[r²SCAN+rVV10+SOC] SnPbCd₂Br₄I₄ (space group P-1) (remark: doubtful: it includes the strain energy of another functional's geometry): energy of mixing from PbCdBr2I2 and SnCdBr2I2 in the C2/m structure = 0.109 meV/atom